Formula & Symmetry & System & Method & Remark & Result \\
\hline
adsorbed TiCl4 on bare Re(0001) & - & molecularly adsorbed at 0.95 per nm² & rev-vdW-DF2 & - & minimum Ti-Re distance between adsorbate Ti and surface Re 2.58 Å \\
solid Ir(hfac)(C2H4)2 & - & molecular crystal, space group Pnma, 4 formula units per primitive cell, hypothetical packing copied from the Rh analogue & rev-vdW-DF2 & this method missed its lab check on differences between like compounds; this functional's sublimation energies depend on the pseudopotentials & ΔE_sub (static, no vibrations) 93.4 kJ mol⁻¹; enthalpy of sublimation at 298 K, estimated as the static sublimation energy minus 2RT 88.4 kJ mol⁻¹; cohesive energy of the crystal relative to unrelaxed molecules 95.0 kJ mol⁻¹; monomer relaxation energy E(optimized) − E(crystal geometry) -1.7 kJ mol⁻¹ \\
amorphous mixed oxide of indium, gallium and zinc in the atomic proportions 2:3:1 & - & In atom (neighbours O at 2.08, 2.16, 2.21, 2.21, 2.22 and 2.22 Å; nearest metal In at 3.28 Å; 2.65 Å from the defect) at interstitial H (charge +1; as a hydroxyl; nearest metals Ga at 2.4 Å, In at 2.6 Å, In at 2.9 Å, Zn at 3.0 Å and Ga at 3.1 Å) & HSE06 on r2SCAN geometries & such values missed their lab check, which had only other elements; a learned potential made the glass; includes a lasting rearrangement of the glass & ¹¹⁵In quadrupolar coupling constant C_Q -114 MHz; asymmetry parameter of the nuclear quadrupole interaction 0.57 \\
amorphous indium-zinc oxide (1:1 In:Zn) & - & O atom (bonded to 2 In and 2 Zn; 3.31 Å from the defect) at an O vacancy (charge +2; the missing O was bonded to 1 In and 3 Zn; nearest metals Zn at 1.9 Å, In at 2.1 Å, Zn at 2.2 Å, Zn at 3.1 Å and Zn at 3.2 Å) & HSE06 on r2SCAN geometries & such values missed their lab check; a learned potential made the glass & ¹⁷O C_Q 3.68 MHz \\
hexagonal La2O3 & P-3m1, no. 164 & zinc substitutional on lanthanum, total spin moment of 2 μB in the +1 charge state and 1 μB in the 0 charge state & HISS & the same atoms are lower as another defect; such values missed their lab check & free-to-bound emission linewidth at 0 K (electron capture in charge state +1) 0.48 eV \\
am-InGaZnO4 with a surface OH concentration of 6.9 per nm² & - & C atom (in C6H18HfN3; bonded to 3 H and N; C-N 1.47 Å) of the adsorbed product of the step O-H* + Hf(NMe2)4 → O-Hf(NMe2)3* + HNMe2, coverage 0.86 × 10¹⁴ cm⁻² & r2SCAN ΔSCF on r2SCAN+rVV10 geometries & its lab check passed, but had no case like this; one small patch, and a learned potential made the glass; the surface is metastable, as it has a lower form; the product may have lower forms & C 1s binding energy (referenced to the vacuum level of the adsorbate-free surface, calibrated to one measured line) 290.78 eV \\
TaN & P-6m2, no. 187 & WC structure, strained along the (0001) normal, in-plane lattice vectors fixed & DFT-r2SCAN & past the first instability in r2SCAN & volume change at 33% tensile strain 33.0 %; volume change at 36% tensile strain 36.0 %; volume change at 39% tensile strain 39.0 % \\
interstitial H in amorphous In-Ga-Zn oxide (In:Ga:Zn = 3:2:1) & - & 174-atom sample no. 6 & HSE06 + transition-state theory with r2SCAN prefactors & a learned potential made the glass; the activation energy is too high, to judge by measurements & log10 of the defect diffusion coefficient in cm²/s for charge state +1 at 100 °C -17.9; log10 of the defect diffusion coefficient in cm²/s for charge state +1 at 200 °C -14.4; log10 of the defect diffusion coefficient in cm²/s for charge state +1 at 300 °C -12.2; log10 of the defect diffusion coefficient in cm²/s for charge state +1 at 400 °C -10.6 \\
perovskite cell of 8 SrHfO3 units with co-substitution of 1 Hf by Ga and 1 O by F & - & stress-free P1 cell, most stable ordering found, pseudocubic frame with a ≤ b ≤ c & PBEsol on r2SCAN+rVV10 geometries & not checked against measurements & average BEC of F along a -1.32 e; average Born effective charge of F along the b axis -1.25 e; mean cc component of the Born effective charge tensor of F -2.32 e \\
gaseous tetraethoxotitanium (Ti(OEt)4) & - & C atom (bonded to 2 H, O and C; one of 4 alike), isolated molecule & HSE06 ΔSCF on r2SCAN+rVV10 geometries & - & C 1s binding energy (referenced to the vacuum level, calibrated to one measured line) 291.89 eV; C 1s XPS peak shift in binding energy, referenced to C with 4 bonded H neighbours in CH4 vapour 1.05 eV \\
TiN (100), bare & - & MoCl5 adsorbed on a full inhibitor layer of thiophene (bound by thiophene → C4H3S* + ½ H2; 3.9 per nm²), 1.78 nm² supercell, gas pressure 10 Pa & transition-state theory on rev-vdW-DF2//r2SCAN+rVV10 & not checked against measurements; with estimated vibrations & log10(equilibrium coverage) of the molecularly adsorbed species at 400 °C, as a fraction of sites and with reactions neglected -0.2 \\
interstitial N at the asymmetric 52.2° grain boundary (3 -4 0)/(2 -11 10) (Σ75) in fcc Cu & - & site ranked 47 of 90 from the most stable by a learned potential, 1.04 solute atoms per nm² & PBEsol + Landauer transport & the same calculation in r2SCAN missed its lab check on pure metals' clean boundaries; may depend on the cell's size & excess specific resistance relative to the clean boundary 0.117 fΩ m²; area-normalized resistance 0.313 fΩ m²; mean electron reflectivity 26.8 %; Landauer conductance per unit cross-sectional area 0.8562 ×10¹⁵ S/m² \\
the reaction Al(CH3CH(CH2)CH3)3* + TiBr4* → Al(CH3CH(CH2)CH3)3Br* + TiBr3* on Al-terminated Al3Ti(110) & - & - & rev-vdW-DF2 & this method missed its lab check; the program warned about an electronic state & energy barrier measured from the isolated adsorbed reactants 0.58 eV \\
amorphous indium gallium zinc oxide (In:Ga:Zn = 1:1:2 in atomic ratio) with interstitial hydrogen & - & mean of O bonded to 1 Ga and 3 Zn & DFT-r2SCAN & a learned potential made the glass; not checked against measurements & energy referenced to the average over O sites, charge +1 0.09 eV \\
protonolysis reaction Rh(CH2CHCH2)3(g) + N2H4(g) → Rh(CH2CHCH2)2(NH2NH)(g) + CH3CHCH2(g) & - & - & PW6B95-D3(BJ)//ωB97X-D3(BJ) & the same calculation in ωB97M-V missed its lab check on transition metals' reaction enthalpies & enthalpy change from reactants to products at 298 K 19.0 kJ mol⁻¹ \\
otherwise H-terminated Si(001)-(2×1) & - & reaction Si2H6(g) → Si2H5* + H* (dissociative adsorption) at the two atoms of one dimer (bare Si and bare Si), surface cell area 2.36 nm² & transition-state theory on r2SCAN+rVV10 & this method missed its lab check on barriers & log10 r (r in s⁻¹ per free site), from the gas phase at 1 Torr and 400 °C 3.4; log10 r (r in s⁻¹ per free site), from the gas phase at 1 Torr and 600 °C 3.0; log10 r (r in s⁻¹ per free site), from the gas phase at 1 Torr and 800 °C 2.9; log10 r (r in s⁻¹ per free site), from the gas phase at 1 Torr and 1000 °C 2.7; base-10 logarithm of the rate constant (s⁻¹) at 400 °C, with the adsorbed state as the initial state 11.3; base-10 logarithm of the rate constant (s⁻¹) at 600 °C, with the adsorbed state as the initial state 11.5 \\
gaseous PMe2 & - & name: dimethylphosphorus & binary-encounter-Bethe (BEB) theory on Hartree-Fock orbitals with an ωB97M-V threshold & not checked against measurements & total ionisation cross section σ_ion for 8 eV electrons 0.00315 Å²; total ionisation cross section σ_ion for 10 eV electrons 0.341 Å²; total ionisation cross section σ_ion for 12 eV electrons 0.935 Å²; total ionisation cross section σ_ion for 15 eV electrons 1.92 Å²; total ionisation cross section σ_ion for 20 eV electrons 4.12 Å²; total ionisation cross section σ_ion for 30 eV electrons 7.19 Å² \\
excess carbon atom in a-Ti42Si8N50 & - & avg. over cells, w/o ZPE & DFT-r2SCAN & not checked against measurements; the glass itself settled at a saddle, which makes this unsure; a site's energy may be too low, if the glass itself settled; for H in metallic glasses such barriers are mostly above the measured ones; a learned potential made the glass & energy barrier to diffusion E_diff 3.42 eV \\
the reaction Ir(Cp)* + H* → Ir* + CpH* on Ir(211) & - & - & rev-vdW-DF2 & this method puts whole depositions too far uphill & reaction energy for separately adsorbed reactants and products 0.27 eV \\
CoSi & P213, no. 198 & O bound to the Co vacancy, O adjacent to 2 Si and 1 Co, including the cost of creating the vacancy, H2O as O source with H2 as by-product, elemental reservoir for the removed Co & r2SCAN+rVV10 on rescaled r2SCAN geometries & not checked against measurements & E_sol (no ZPE) 3.21 eV; solution energy including r2SCAN zero-point energy 3.00 eV \\
amorphous indium-zinc oxide (1:5 In:Zn) & - & O atom (bonded to 2 In and 2 Zn; 2.71 Å from the defect) at an O vacancy (charge 0; the missing O was bonded to 4 Zn; nearest metals Zn at 1.7 Å, Zn at 1.9 Å, Zn at 2.1 Å, Zn at 2.8 Å and Zn at 2.9 Å) & LAK on r2SCAN geometries & such values missed their lab check; a learned potential made the glass; it may ionize in a larger cell & ¹⁷O C_Q 3.23 MHz \\
4H-SiC & - & pair made of an oxygen substitutional on carbon and the silicon vacancy, hk configuration, C(h) and Si(k) sites, total magnetic moment 1 μ_B for q = -1 and 0 μ_B for q = -2 & DFT-HSE06 & such values missed their lab check & Franck–Condon shift d_FC in charge state -1, from the geometry of charge state -2 0.35 eV; S_HR in charge state -1, from the geometry of charge state -2 4.9; effective phonon frequency ħΩ for charge state -1 in the -1/-2 configuration coordinate diagram 64 meV; Franck–Condon shift d_FC in charge state -2, from the geometry of charge state -1 0.40 eV; S_HR in charge state -2, from the geometry of charge state -1 5.2; effective phonon frequency ħΩ for charge state -2 in the -1/-2 configuration coordinate diagram 69 meV \\
amorphous SiO2 with 4.1 OH per nm² & - & MoO2Cl2 adsorbed on a full inhibitor layer of butanoic acid (bound by nPrCOOH + OH* → C4H7O2* + H2O; 3.4 per nm²), less one molecule per cell,, 1.45 nm² cell & r2SCAN+rVV10 & not checked against measurements; one patch of a glass that a learned potential made; the slab has a lower form & adsorption energy for molecular (undissociated) adsorption, negative if favourable -0.77 eV \\
tetragonal (P42/nmc) Hf0.5Zr0.5O2 with Gd on 12.5% of the cation sites and compensating vacancies on 3.12% of the O sites & - & clamped to the polar phase's (001) plane at +2% biaxial strain, in its own lowest orientation, one quasi-random Hf14Zr14Gd4O62 cell & r2SCAN+rVV10 & the tetragonal cell is distorted, and is tetragonal only on average & mean net Bader charge of Gd 2.22 e; mean net Bader charge of Hf 2.72 e; mean net Bader charge of Zr 2.68 e; mean net Bader charge of O -1.36 e \\